First-principles data

We ran ωB97X-D3(BJ) on the product complex of the gas-phase protolysis MnCp2 + PH3 → Mn(PH2)Cp + CpH (sextet) and found that its Hirshfeld charge of the first reactant fragment is 0.22 e and its net spin population (α − β) on the first reactant moiety is 4.92.